DFT results

low quartz (silica), C-Ga pair (C$_{O}$–Ga$_{Si}$), charge 0, spin 1/2, about C1 symmetry, nucleus: O with 1 C at 1.38 Å and 1 Si at 1.64 Å, 1.38 Å from the atom with the most spin | PBEsol on HSE06 geometries | ¹⁷O A$_{iso}$ -8.58 MHz | electron–nuclear dipolar coupling constant T for ¹⁷O (A∥ = A$_{iso}$ + 2T) -23.3 MHz | ¹⁷O NQCC -9.33 MHz | local spin population from Voronoi analysis 0.137 electrons
monoclinic zirconia, N at an interstitial site (N$_{i}$), charge 0, spin 1/2, about C1 symmetry, nucleus: O with 3 Zr at 2.05 to 2.17 Å, 2.52 Å from the atom with the most spin | DFT-HSE06 (remark: this charge is never the stable one) | ¹⁷O A$_{iso}$ -14.1 MHz | electron–nuclear dipolar coupling constant T for ¹⁷O (A∥ = A$_{iso}$ + 2T) -8.15 MHz | ¹⁷O NQCC -0.81 MHz | η 0.88 | local spin population from Voronoi analysis 0.046 electrons | l = 0 projected spin population in the atom's PAW sphere 0.002 electrons
alpha-Al2O3 (space group R-3c), Ge on Al's site, charge 0, spin 1/2, about C3 symmetry, nucleus: O with 3 Al at 1.85 to 1.97 Å and 1 Ge at 2.12 Å, 2.12 Å from the atom with the most spin, mean of 3 alike | DFT-HSE06 (remark: this charge is never the stable one) | ¹⁷O A$_{iso}$ -54.0 MHz | electron–nuclear dipolar coupling constant T for ¹⁷O (A∥ = A$_{iso}$ + 2T) -10.1 MHz | ¹⁷O NQCC 2.35 MHz | η 0.50 | local spin population from Voronoi analysis 0.061 electrons | l = 0 projected spin population in the atom's PAW sphere 0.006 electrons
hafnon (hafnium silicate), N-H pair (N$_{O}$–H$_{i}$), charge +1, spin 1/2, about C1 symmetry, nucleus: O with 1 Si at 1.64 Å and 2 Hf at 2.14 to 2.29 Å, 2.64 Å from the atom with the most spin | DD-PBE0 on HSE06 geometries (remark: this charge is never the stable one) | ¹⁷O A$_{iso}$ -13.1 MHz | electron–nuclear dipolar coupling constant T for ¹⁷O (A∥ = A$_{iso}$ + 2T) -4.19 MHz | ¹⁷O NQCC 3.38 MHz | local spin population from Voronoi analysis 0.024 electrons
c-indium oxide, indium–oxygen divacancy (Va$_{In}$–Va$_{O}$), charge 0, spin 1/2, on the In site with 6 O at a mean 2.19 Å, about C1 symmetry, nucleus: O with 4 In at 2.18 to 2.24 Å, 2.66 Å from the atom with the most spin | r2SCAN on HSE06 geometries (remark: this charge is never the stable one; in a test radical the isotropic part was over 25% off the all-electron value) | ¹⁷O A$_{iso}$ -15.7 MHz | electron–nuclear dipolar coupling constant T for ¹⁷O (A∥ = A$_{iso}$ + 2T) -14.7 MHz
IGZO (space group #10), S substitutional on O (S$_{O}$), Ga and Zn ordered in rows, charge +3, spin 1/2, on the O site with 3 In and 1 Zn at a mean 2.12 Å, about C1 symmetry, nucleus: O with 1 Zn at 2.02 Å, 2 In at 2.16 to 2.20 Å and 1 S at 2.27 Å, 2.27 Å from the atom with the most spin | r2SCAN on HSE06 geometries (remark: this charge is never the stable one; in a test radical the isotropic part was over 25% off the all-electron value) | ¹⁷O A$_{iso}$ -99.9 MHz | electron–nuclear dipolar coupling constant T for ¹⁷O (A∥ = A$_{iso}$ + 2T) -46.1 MHz
beta-Ga2O3 (space group C2/m), N on O's site, charge 0, spin 1/2, on the O site with 3 Ga at a mean 1.87 Å, about Cs symmetry, nucleus: O with 3 Ga at 1.84 to 1.95 Å, 2.99 Å from the atom with the most spin, mean of 2 alike | r2SCAN on HSE06 geometries (remark: in a test radical the isotropic part was over 25% off the all-electron value) | ¹⁷O A$_{iso}$ -1.28 MHz | electron–nuclear dipolar coupling constant T for ¹⁷O (A∥ = A$_{iso}$ + 2T) -2.26 MHz
4H-silicon carbide, F-O pair (F$_{C}$–O$_{i}$), 4H polytype, charge 0, spin 1/2, on the quasi-cubic site of C, about Cs symmetry, nucleus: O with 2 Si at 1.64 to 1.65 Å, part of the defect, 2.79 Å from the atom with the most spin | PBEsol on HSE06 geometries (remark: probably depends on the cell's size) | ¹⁷O A$_{iso}$ -47.4 MHz | electron–nuclear dipolar coupling constant T for ¹⁷O (A∥ = A$_{iso}$ + 2T) -1.52 MHz | ¹⁷O NQCC -5.62 MHz | local spin population from Voronoi analysis 0.021 electrons